BaLaNiO6Sb (Cm), P = 8 GPa by PBE0-1/3 → largest spin moment on one atom 1.763 μB
CoCs5O2Se (P4/mmm) by MS1 → largest spin moment on one atom 1.779 μB